Relaxed structures from a DFT study of the C vacancy at the C core of the Frank partial of vacancy type in SiC (P63mc)

They can include metastable forms and reference structures, such as a clean host or a free molecule. Learned potentials proposed many of the starting structures, and made any amorphous part.

The defect in the dipole's cell (C359Si360), relaxed in r2SCAN:
719
Lattice="15.9459 -19.0004 0.0069 16.0182 19.0004 0.1043 0 0 12.3107" pbc="T T T"
Si 21.263 -10.875 0.049
C 15.936 -9.073 0.033
C 14.197 -6.489 0.044
C 10.704 -3.708 0.045
C 21.252 -8.988 0.055
Si 19.473 -8.429 0.051
Si 24.8 -8.037 0.065
C 19.481 -6.542 0.07
Si 15.983 -5.928 0.063
Si 21.236 -5.862 0.074
C 16.03 -4.058 0.094
C 21.253 -3.996 0.092
Si 17.794 -3.436 0.103
Si 12.547 -3.334 0.084
C 17.87 -1.563 0.14
C 12.66 -1.508 0.148
Si 16.128 -0.934 0.144
Si 21.357 -0.913 0.146
C 8.978 2.887 0.121
C 14.289 3.41 0.144
C 19.49 3.421 0.148
Si 10.724 3.748 0.14
Si 21.247 3.987 0.143
Si 16.027 4.056 0.14
C 10.687 5.609 0.108
Si 7.117 5.764 0.069
C 21.275 5.848 0.106
C 16.008 5.93 0.117
Si 12.455 6.375 0.111
Si 17.768 6.569 0.112
C 7.126 7.668 0.066
C 12.469 8.255 0.093
C 17.768 8.463 0.091
Si 10.66 8.685 0.084
Si 15.991 9.077 0.09
C 10.665 10.567 0.066
Si 10.936 -0.87 0.174
C 10.994 0.914 0.236
C 16.118 0.931 0.175
Si 14.38 1.55 0.179
Si 19.536 1.551 0.212
C 21.273 0.916 0.297
Si 9.154 1.023 0.288
Si 6.179 0.354 1.204
C 25.259 0.46 1.349
C 4.399 -0.346 1.431
C 16.778 -16.75 1.49
C 18.615 -14.191 1.538
C 13.233 -14.039 1.51
Si 15.033 -13.489 1.525
C 15.043 -11.57 1.55
C 9.732 -11.105 1.522
Si 13.288 -10.825 1.541
C 7.948 -8.4 1.509
Si 11.518 -8.154 1.539
C 6.168 -5.699 1.496
Si 7.988 -5.308 1.495
C 8.012 -3.398 1.454
C 2.623 -2.902 1.464
Si 4.436 -2.284 1.471
Si 24.227 -1.103 1.54
Si 0.776 0.326 1.451
Si 27.185 0.53 1.486
C 6.303 2.364 1.534
Si 2.66 2.885 1.495
Si 20.399 -13.494 1.566
C 20.398 -11.57 1.584
Si 18.606 -10.988 1.57
C 18.597 -9.089 1.584
C 13.268 -8.933 1.556
C 23.925 -8.74 1.603
Si 16.83 -8.454 1.578
Si 22.119 -8.3 1.599
C 16.845 -6.565 1.6
C 22.118 -6.432 1.61
C 11.522 -6.269 1.551
Si 18.611 -5.934 1.611
Si 13.343 -5.833 1.583
Si 23.867 -5.708 1.602
C 18.646 -4.061 1.636
C 13.396 -3.983 1.62
C 23.844 -3.888 1.598
Si 15.181 -3.416 1.636
Si 20.396 -3.402 1.638
Si 9.835 -3.03 1.596
Si 25.498 -2.975 1.594
C 29.11 -2.933 1.573
C 30.885 -0.306 1.554
C 27.365 2.519 1.57
Si 29.188 3.025 1.587
Si 8.022 3.326 1.633
Si 23.877 3.796 1.579
C 8.023 5.235 1.621
C 23.932 5.643 1.592
Si 25.755 5.997 1.607
Si 9.773 6.103 1.64
Si 20.413 6.504 1.643
C 9.797 7.987 1.625
Si 7.982 8.382 1.607
C 15.123 8.422 1.633
C 20.417 8.387 1.625
Si 23.995 8.71 1.614
Si 13.329 8.942 1.628
Si 18.654 9.073 1.628
C 13.321 10.842 1.609
C 18.642 10.973 1.613
Si 11.512 11.301 1.603
Si 22.201 11.389 1.614
Si 16.856 11.632 1.608
C 11.498 13.216 1.592
C 16.842 13.555 1.591
Si 13.218 14.089 1.585
Si 18.634 14.176 1.594
Si 14.97 16.756 1.566
C 15.265 -1.552 1.675
C 20.489 -1.542 1.678
Si 13.532 -0.915 1.689
Si 18.729 -0.936 1.683
C 13.547 0.926 1.719
C 18.692 0.928 1.739
Si 16.954 1.562 1.713
C 11.673 3.318 1.682
C 16.893 3.438 1.682
C 22.091 3.358 1.687
Si 13.403 3.987 1.678
Si 18.638 4.054 1.683
C 13.369 5.84 1.653
C 18.639 5.93 1.655
Si 15.122 6.535 1.652
C 9.927 -1.195 1.755
Si 11.799 1.5 1.753
C 8.729 -0.076 1.943
Si 22.166 1.513 1.875
C 7.259 -0.562 2.461
Si 24.478 1.273 2.835
Si 7.164 -2.493 2.9
C 14.039 -16.692 3.019
Si 15.872 -16.097 3.034
C 8.844 -5.978 3.039
Si 5.311 -4.95 3.027
C 5.341 -3.002 2.989
C 1.688 -0.322 2.992
Si 3.518 0.315 2.974
C 3.568 2.249 3.035
C 15.912 -14.171 3.062
Si 17.712 -13.551 3.079
Si 12.383 -13.301 3.053
C 17.717 -11.632 3.103
C 12.385 -11.387 3.076
Si 15.943 -10.968 3.094
Si 21.262 -10.875 3.13
Si 10.64 -10.577 3.065
C 15.936 -9.072 3.111
C 21.252 -8.988 3.134
C 10.606 -8.687 3.073
Si 14.181 -8.367 3.101
Si 19.473 -8.429 3.129
Si 24.8 -8.037 3.143
Si 8.854 -7.873 3.052
C 14.198 -6.489 3.121
C 19.481 -6.542 3.148
C 24.801 -6.166 3.14
Si 15.983 -5.928 3.14
Si 10.671 -5.584 3.093
Si 26.523 -5.266 3.137
C 10.713 -3.72 3.13
Si 22.991 -3.314 3.136
C 26.493 -3.336 3.131
Si 28.158 -2.333 3.107
C 23.155 -1.418 3.11
C 28.057 -0.271 3.05
Si 29.957 0.355 3.09
Si 5.38 2.951 3.064
C 24.697 3.091 3.097
Si 26.544 3.322 3.119
C 5.369 4.903 3.103
C 26.602 5.244 3.142
Si 7.112 5.76 3.149
Si 23.073 6.323 3.143
C 7.125 7.666 3.145
C 10.664 10.566 3.144
Si 14.174 11.553 3.145
Si 19.538 11.583 3.149
C 14.148 13.494 3.128
C 19.53 13.505 3.13
Si 15.927 14.188 3.127
C 15.899 16.116 3.109
Si 17.718 16.755 3.108
Si 21.236 -5.862 3.152
C 16.031 -4.058 3.17
C 21.253 -3.996 3.17
Si 17.794 -3.436 3.179
Si 12.553 -3.339 3.165
C 17.869 -1.563 3.215
C 12.685 -1.514 3.233
Si 16.127 -0.934 3.217
Si 21.357 -0.913 3.224
C 16.117 0.93 3.247
C 8.977 2.865 3.184
C 14.29 3.409 3.219
C 19.49 3.421 3.226
Si 10.725 3.744 3.21
Si 21.247 3.987 3.221
Si 16.028 4.055 3.217
C 10.686 5.605 3.183
C 21.274 5.848 3.184
C 16.008 5.929 3.194
Si 12.455 6.374 3.188
Si 17.768 6.569 3.19
C 23.076 8.197 3.151
C 12.468 8.254 3.17
C 17.768 8.462 3.17
Si 10.659 8.684 3.161
Si 21.32 8.947 3.162
Si 15.99 9.077 3.168
C 21.303 10.838 3.154
C 15.975 10.981 3.15
Si 10.972 -0.875 3.268
C 11.023 0.912 3.317
Si 14.377 1.549 3.251
Si 19.537 1.55 3.289
C 21.274 0.916 3.374
Si 9.199 1.014 3.395
Si 6.322 0.251 4.286
C 25.258 0.46 4.428
Si 7.973 -5.224 4.548
C 8 -3.314 4.479
C 2.628 -2.9 4.54
Si 4.455 -2.298 4.525
C 4.472 -0.35 4.46
Si 0.777 0.326 4.536
C 16.777 -16.751 4.572
C 18.614 -14.193 4.618
C 13.233 -14.039 4.589
Si 15.033 -13.489 4.604
Si 20.401 -13.502 4.646
C 15.043 -11.57 4.628
C 9.731 -11.103 4.6
Si 18.606 -10.99 4.649
Si 13.288 -10.825 4.619
C 13.269 -8.933 4.633
C 7.945 -8.399 4.586
Si 11.52 -8.154 4.618
C 11.527 -6.274 4.63
C 6.169 -5.677 4.564
Si 24.227 -1.103 4.618
C 30.886 -0.306 4.636
Si 27.185 0.53 4.566
C 6.336 2.302 4.571
C 27.365 2.519 4.649
Si 2.658 2.885 4.579
Si 14.97 16.756 4.647
C 20.398 -11.575 4.663
C 18.597 -9.091 4.663
C 23.926 -8.741 4.681
Si 16.83 -8.454 4.656
Si 22.119 -8.3 4.677
C 16.844 -6.565 4.677
C 22.119 -6.433 4.688
Si 18.61 -5.934 4.689
Si 13.345 -5.835 4.662
Si 23.867 -5.708 4.68
C 18.645 -4.061 4.713
C 13.402 -3.986 4.698
C 23.844 -3.888 4.676
Si 15.185 -3.417 4.714
Si 20.396 -3.402 4.716
Si 9.821 -3.014 4.67
Si 25.498 -2.975 4.673
C 29.11 -2.933 4.652
Si 29.188 3.024 4.667
Si 8.033 3.308 4.702
Si 23.876 3.797 4.657
C 8.027 5.222 4.694
C 23.932 5.643 4.67
C 13.37 5.84 4.73
C 18.639 5.93 4.732
Si 25.754 5.999 4.685
Si 9.775 6.098 4.716
Si 15.123 6.535 4.729
Si 20.413 6.504 4.721
C 9.797 7.984 4.702
Si 7.982 8.38 4.684
C 15.123 8.423 4.71
C 20.416 8.387 4.704
Si 23.994 8.713 4.692
Si 13.329 8.941 4.706
Si 18.655 9.076 4.705
C 13.321 10.842 4.687
C 18.643 10.975 4.69
Si 11.512 11.3 4.681
Si 22.205 11.41 4.688
Si 16.858 11.634 4.686
C 11.498 13.216 4.67
C 16.843 13.556 4.668
Si 13.218 14.089 4.664
Si 18.639 14.176 4.667
C 15.279 -1.554 4.754
C 20.488 -1.542 4.755
C 9.96 -1.185 4.836
Si 13.552 -0.916 4.768
Si 18.728 -0.936 4.76
C 13.561 0.926 4.797
C 18.692 0.928 4.815
Si 11.817 1.503 4.833
Si 16.954 1.561 4.788
C 11.675 3.319 4.756
C 16.893 3.438 4.759
C 22.091 3.358 4.765
Si 13.405 3.988 4.754
Si 18.638 4.054 4.76
C 8.766 -0.075 5.044
Si 22.165 1.513 4.953
C 7.296 -0.557 5.615
Si 24.477 1.273 5.913
Si 7.192 -2.49 5.986
Si 3.572 0.312 6.043
C 14.041 -16.692 6.099
Si 15.876 -16.098 6.116
C 15.914 -14.172 6.141
Si 12.383 -13.3 6.13
Si 10.639 -10.574 6.142
C 10.603 -8.683 6.15
Si 8.851 -7.857 6.12
C 8.839 -5.961 6.097
Si 5.318 -4.941 6.098
C 5.355 -2.997 6.063
C 1.722 -0.322 6.062
C 28.059 -0.27 6.129
C 3.588 2.242 6.108
Si 5.406 2.912 6.133
Si 17.714 -13.555 6.16
C 17.717 -11.634 6.182
C 12.384 -11.386 6.153
Si 15.944 -10.969 6.172
Si 21.264 -10.878 6.207
C 15.937 -9.073 6.189
C 21.253 -8.99 6.212
Si 14.181 -8.367 6.179
Si 19.474 -8.43 6.207
Si 24.8 -8.037 6.22
C 14.198 -6.49 6.201
C 19.481 -6.542 6.225
C 24.802 -6.166 6.218
Si 15.983 -5.929 6.219
Si 21.236 -5.862 6.23
Si 10.667 -5.578 6.165
Si 26.523 -5.266 6.215
C 16.03 -4.059 6.25
C 21.252 -3.996 6.247
C 10.72 -3.719 6.2
Si 12.556 -3.339 6.239
Si 22.991 -3.314 6.214
C 26.494 -3.336 6.209
Si 28.16 -2.332 6.186
C 23.154 -1.418 6.188
Si 29.962 0.356 6.171
C 24.697 3.091 6.175
Si 26.543 3.322 6.197
C 5.382 4.879 6.171
C 26.601 5.245 6.22
Si 7.117 5.753 6.222
Si 23.073 6.324 6.22
C 7.126 7.661 6.22
C 23.076 8.199 6.228
C 12.468 8.254 6.248
C 17.768 8.463 6.247
Si 10.66 8.683 6.238
Si 21.321 8.952 6.238
Si 15.991 9.078 6.246
C 10.665 10.566 6.221
C 21.306 10.844 6.227
C 15.976 10.982 6.228
Si 14.176 11.554 6.222
Si 19.541 11.588 6.225
C 14.15 13.495 6.205
C 19.534 13.509 6.207
Si 15.931 14.19 6.204
C 15.906 16.119 6.187
Si 17.731 16.754 6.184
Si 17.794 -3.436 6.258
C 17.873 -1.564 6.294
C 12.707 -1.515 6.308
Si 11.003 -0.872 6.341
Si 16.132 -0.935 6.297
Si 21.356 -0.913 6.301
C 16.125 0.93 6.325
Si 14.39 1.549 6.328
C 8.985 2.861 6.262
C 14.292 3.41 6.296
C 19.489 3.421 6.304
Si 10.731 3.744 6.287
Si 21.246 3.987 6.299
Si 16.029 4.056 6.294
C 10.688 5.605 6.26
C 21.274 5.848 6.262
C 16.009 5.93 6.271
Si 12.456 6.375 6.265
Si 17.769 6.57 6.267
C 11.046 0.917 6.395
Si 19.535 1.55 6.367
C 21.272 0.916 6.452
Si 9.223 1.01 6.489
Si 6.367 0.231 7.429
C 4.51 -0.352 7.548
C 25.258 0.46 7.505
C 6.172 -5.677 7.642
Si 7.98 -5.232 7.616
C 8.021 -3.347 7.562
C 2.638 -2.897 7.617
Si 4.473 -2.295 7.596
Si 0.808 0.325 7.615
Si 27.185 0.53 7.643
C 16.791 -16.752 7.65
C 18.622 -14.2 7.696
C 13.233 -14.038 7.666
Si 15.032 -13.488 7.681
Si 20.412 -13.518 7.722
C 15.042 -11.569 7.705
C 20.403 -11.584 7.738
C 9.731 -11.102 7.677
Si 18.61 -10.994 7.726
Si 13.287 -10.825 7.696
C 18.599 -9.093 7.74
C 13.267 -8.932 7.711
Si 16.831 -8.456 7.734
C 7.947 -8.392 7.66
Si 11.517 -8.151 7.694
C 11.522 -6.269 7.708
Si 13.342 -5.833 7.74
Si 9.834 -3.022 7.739
Si 25.498 -2.975 7.75
C 29.114 -2.931 7.73
Si 24.227 -1.103 7.695
C 30.902 -0.305 7.713
C 6.357 2.296 7.662
C 27.365 2.52 7.726
Si 2.679 2.874 7.66
Si 29.188 3.025 7.744
Si 23.876 3.797 7.734
C 23.932 5.643 7.747
C 11.499 13.217 7.747
C 16.847 13.558 7.746
Si 13.22 14.09 7.741
Si 18.644 14.18 7.742
Si 14.978 16.758 7.724
C 23.926 -8.742 7.758
Si 22.12 -8.3 7.754
C 16.845 -6.566 7.756
C 22.119 -6.432 7.766
Si 18.61 -5.934 7.767
Si 23.867 -5.708 7.757
C 18.645 -4.061 7.792
C 13.398 -3.985 7.78
C 23.844 -3.888 7.754
Si 15.183 -3.417 7.794
Si 20.396 -3.402 7.794
C 15.281 -1.555 7.835
C 20.489 -1.542 7.834
Si 18.729 -0.937 7.84
Si 8.039 3.318 7.778
C 11.681 3.325 7.833
C 16.892 3.438 7.838
C 22.091 3.358 7.842
Si 13.409 3.991 7.832
Si 18.638 4.054 7.838
C 8.03 5.229 7.768
C 13.372 5.843 7.808
C 18.639 5.93 7.81
Si 25.754 5.999 7.762
Si 9.777 6.101 7.792
Si 15.124 6.537 7.806
Si 20.413 6.505 7.798
C 9.798 7.985 7.779
Si 7.983 8.379 7.76
C 15.124 8.424 7.788
C 20.417 8.388 7.779
Si 23.995 8.717 7.767
Si 13.329 8.942 7.783
Si 18.655 9.077 7.782
C 13.321 10.843 7.764
C 18.644 10.977 7.767
Si 11.512 11.301 7.758
Si 22.205 11.413 7.763
Si 16.86 11.635 7.763
C 10.001 -1.197 7.891
Si 13.555 -0.916 7.85
C 13.579 0.926 7.873
C 18.692 0.928 7.895
Si 11.844 1.509 7.904
Si 16.953 1.561 7.869
Si 22.165 1.513 8.031
C 8.797 -0.127 8.11
C 7.405 -0.664 8.597
Si 7.189 -2.476 9.018
Si 24.477 1.273 8.99
C 5.362 -2.995 9.141
C 1.75 -0.321 9.149
Si 3.639 0.304 9.148
C 14.043 -16.691 9.174
Si 15.878 -16.097 9.189
C 15.915 -14.171 9.216
Si 17.715 -13.554 9.233
Si 12.382 -13.3 9.208
C 12.384 -11.386 9.231
Si 15.944 -10.969 9.249
Si 10.639 -10.575 9.219
C 10.604 -8.684 9.228
Si 8.853 -7.865 9.198
C 8.841 -5.965 9.176
Si 10.668 -5.576 9.247
Si 5.32 -4.939 9.169
C 28.06 -0.27 9.204
Si 29.963 0.356 9.243
C 3.612 2.236 9.196
Si 5.434 2.895 9.226
C 17.718 -11.634 9.257
Si 21.265 -10.878 9.282
C 15.937 -9.073 9.266
C 21.253 -8.99 9.288
Si 14.181 -8.367 9.256
Si 19.474 -8.43 9.284
Si 24.8 -8.037 9.297
C 14.197 -6.489 9.278
C 19.481 -6.543 9.303
C 24.802 -6.166 9.295
Si 15.983 -5.929 9.297
Si 21.236 -5.862 9.307
Si 26.523 -5.266 9.292
C 16.03 -4.059 9.328
C 21.252 -3.996 9.325
C 10.707 -3.713 9.291
Si 17.794 -3.436 9.337
Si 12.55 -3.336 9.322
Si 22.991 -3.314 9.292
C 26.494 -3.335 9.286
Si 28.16 -2.332 9.262
C 23.154 -1.418 9.266
C 8.992 2.888 9.334
C 24.697 3.091 9.252
Si 26.543 3.322 9.274
C 5.391 4.875 9.255
C 26.601 5.245 9.297
C 10.691 5.611 9.338
Si 7.12 5.756 9.299
C 21.275 5.848 9.339
C 16.009 5.93 9.35
Si 23.073 6.324 9.297
Si 12.458 6.377 9.342
Si 17.768 6.57 9.345
C 7.128 7.663 9.297
C 23.076 8.199 9.304
C 12.47 8.256 9.325
C 17.768 8.463 9.324
Si 10.661 8.685 9.316
Si 21.321 8.95 9.313
Si 15.991 9.079 9.323
C 10.665 10.567 9.298
C 21.305 10.841 9.302
C 15.977 10.983 9.305
Si 14.176 11.554 9.3
Si 19.541 11.588 9.301
C 14.152 13.497 9.283
C 19.537 13.51 9.285
Si 15.934 14.192 9.281
C 15.913 16.121 9.266
Si 17.743 16.758 9.261
C 17.871 -1.563 9.374
C 12.698 -1.513 9.392
Si 10.99 -0.862 9.411
Si 16.13 -0.935 9.379
Si 21.356 -0.913 9.38
C 11.072 0.923 9.448
C 16.121 0.93 9.409
Si 14.383 1.55 9.413
Si 19.535 1.55 9.445
C 14.289 3.41 9.378
C 19.49 3.421 9.382
Si 10.735 3.752 9.363
Si 21.246 3.987 9.376
Si 16.028 4.055 9.374
C 21.272 0.916 9.53
Si 9.259 1.054 9.521
C 25.259 0.46 10.582
C 16.787 -16.75 10.722
C 13.233 -14.039 10.743
C 7.948 -8.398 10.738
C 6.169 -5.69 10.718
Si 7.983 -5.28 10.699
C 7.997 -3.344 10.652
C 2.647 -2.898 10.7
Si 4.481 -2.278 10.667
C 4.553 -0.363 10.687
Si 0.794 0.326 10.679
Si 27.186 0.53 10.719
Si 2.674 2.881 10.729
C 18.62 -14.195 10.769
Si 15.033 -13.488 10.757
Si 20.407 -13.504 10.791
C 15.043 -11.569 10.782
C 20.401 -11.576 10.812
C 9.732 -11.104 10.755
Si 18.608 -10.991 10.801
Si 13.288 -10.825 10.774
C 18.598 -9.091 10.817
C 13.268 -8.933 10.789
C 23.926 -8.741 10.835
Si 16.831 -8.455 10.811
Si 22.119 -8.3 10.831
Si 11.518 -8.154 10.772
C 16.845 -6.566 10.833
C 22.119 -6.432 10.843
C 11.523 -6.271 10.786
Si 18.61 -5.934 10.844
Si 13.343 -5.833 10.818
Si 23.867 -5.708 10.834
C 23.844 -3.888 10.831
Si 9.815 -2.997 10.821
Si 25.498 -2.975 10.827
C 29.112 -2.932 10.806
Si 24.228 -1.103 10.773
C 30.894 -0.305 10.784
C 6.388 2.355 10.789
C 27.365 2.52 10.803
Si 29.188 3.025 10.819
Si 23.876 3.797 10.812
C 23.932 5.643 10.824
Si 25.754 5.998 10.839
Si 7.983 8.381 10.838
Si 23.995 8.712 10.845
C 13.321 10.843 10.842
C 18.643 10.975 10.843
Si 11.512 11.301 10.836
Si 22.203 11.395 10.838
Si 16.859 11.635 10.84
C 11.498 13.217 10.824
C 16.847 13.558 10.824
Si 13.22 14.09 10.818
Si 18.643 14.182 10.815
Si 14.975 16.758 10.798
C 18.646 -4.061 10.87
C 13.397 -3.985 10.858
Si 15.182 -3.417 10.871
Si 20.396 -3.402 10.872
C 15.273 -1.553 10.916
C 20.489 -1.542 10.912
C 9.889 -1.144 10.945
Si 13.543 -0.914 10.93
Si 18.729 -0.936 10.918
Si 16.954 1.562 10.948
Si 8.055 3.342 10.868
C 11.67 3.321 10.919
C 16.892 3.438 10.916
C 22.091 3.358 10.92
Si 13.402 3.988 10.913
Si 18.638 4.054 10.916
C 8.037 5.243 10.85
C 13.369 5.841 10.886
C 18.639 5.93 10.887
Si 9.78 6.107 10.872
Si 15.123 6.535 10.885
Si 20.413 6.504 10.876
C 9.799 7.989 10.857
C 15.123 8.423 10.865
C 20.417 8.387 10.856
Si 13.329 8.942 10.861
Si 18.654 9.074 10.859
Si 6.603 0.339 10.993
C 13.557 0.927 10.961
C 18.692 0.928 10.974
Si 11.81 1.503 10.992
C 8.729 0.077 11.052
Si 22.165 1.513 11.108
Si 24.478 1.273 12.067
C 14.041 -16.692 12.25
C 5.342 -3 12.238
Si 7.163 -2.944 12.212
C 1.701 -0.322 12.215
Si 3.546 0.305 12.195
Si 15.875 -16.097 12.263
C 15.914 -14.171 12.293
Si 17.714 -13.551 12.309
Si 12.383 -13.301 12.285
C 17.718 -11.632 12.335
C 12.385 -11.387 12.308
Si 15.944 -10.968 12.326
Si 10.64 -10.578 12.297
C 10.605 -8.688 12.305
Si 14.181 -8.367 12.334
Si 8.855 -7.875 12.279
C 8.841 -5.977 12.262
Si 10.668 -5.578 12.32
Si 5.305 -5.017 12.26
Si 28.159 -2.333 12.339
C 23.155 -1.418 12.343
C 28.059 -0.27 12.281
Si 29.96 0.356 12.318
C 3.588 2.248 12.264
Si 5.399 2.969 12.3
C 24.697 3.091 12.33
C 5.374 4.912 12.331
C 15.905 16.118 12.341
Si 17.728 16.756 12.334
C 24.801 -6.166 12.373
Si 26.523 -5.266 12.37
Si 22.991 -3.314 12.369
C 26.494 -3.336 12.364
Si 26.544 3.322 12.351
C 26.602 5.244 12.375
Si 23.074 6.323 12.375
C 23.077 8.198 12.383
Si 21.32 8.945 12.392
C 21.304 10.838 12.383
C 15.976 10.982 12.382
Si 14.175 11.553 12.377
Si 19.535 11.573 12.381
C 14.15 13.495 12.36
C 19.523 13.502 12.365
Si 15.93 14.19 12.358
